First-principles data

r2SCAN on HSE06 geometries gives interstitial Si in alpha-quartz SiO2 (P3221) (charge +1, spin 1/2, about C1 symmetry, nucleus: Si with 2 O at 1.61 to 1.85 Å and 1 Si at 2.30 Å, part of the defect and with the most spin) (remark: the state is in doubt) a net spin on the atom (in its Voronoi cell) of 0.570 electrons. r2SCAN on HSE06 geometries predicts that Cu_Si in 4H-silicon carbide (4H polytype, charge +1, spin 1, on the hexagonal site of Si, about C1 symmetry, nucleus: Si with 4 C at 1.88 to 1.89 Å, 1.88 Å from the atom with the most spin) has a net spin on the atom (in its Voronoi cell) of 0.005 electrons. r2SCAN on HSE06 geometries predicts that Al_Si in sinoite (disilicon dinitride oxide) (charge +1, spin 1, about C1 symmetry, nucleus: Si with 1 O at 1.60 Å and 3 N at 1.70 to 1.77 Å, 1.77 Å from the atom with the most spin, mean of 2 alike) has a net spin on the atom (in its Voronoi cell) of -0.007 electrons. PBEsol on HSE06 geometries predicts that As on Si's site next to interstitial N in diamond cubic Si (Fd-3m) (charge +1, spin 1/2, about C1 symmetry, nucleus: Si with 4 Si at 2.33 to 2.36 Å, 3.72 Å from the atom with the most spin, the lower in isotropic coupling's size of 2 such) (remark: this charge is never the stable one) has a net spin on the atom (in its Voronoi cell) of 0.028 electrons. PBEsol on HSE06 geometries predicts that O_i in bixbyite yttrium(III) oxide (charge -1, spin 1/2, about C1 symmetry, nucleus: Y with 7 O at 2.25 to 2.46 Å, 2.46 Å from the atom with the most spin) (remark: this charge is never the stable one) has a net spin on the atom (in its Voronoi cell) of 0.005 electrons. PBEsol on HSE06 geometries gives N on O's site next to N on O's site in monoclinic HfO2 (P21/c) (charge +3, spin 1/2, on the O site with 3 Hf at a mean 2.08 Å and the O site with 3 Hf at a mean 2.08 Å, about C1 symmetry, nucleus: Hf with 6 O at 2.03 to 2.23 Å and 1 N at 2.46 Å, 2.46 Å from the atom with the most spin) a net spin on the atom (in its Voronoi cell) of 0.024 electrons. DD-PBE0 on HSE06 geometries gives the V_O-V_Sn associate in cassiterite (stannic oxide) (charge -1, spin 1/2, about C1 symmetry, nucleus: Sn with 6 O at 2.06 to 2.09 Å, 3.58 Å from the atom with the most spin) a net spin on the atom (in its Voronoi cell) of -0.001 electrons. DD-PBE0 on HSE06 geometries gives the B_Si-C_Si associate in β-silicon nitride (charge 0, spin 1/2, about C1 symmetry, nucleus: Si with 4 N at 1.72 to 1.73 Å, 1.72 Å from the atom with the most spin, the higher in isotropic coupling's size of 2 such) a net spin on the atom (in its Voronoi cell) of 0.008 electrons.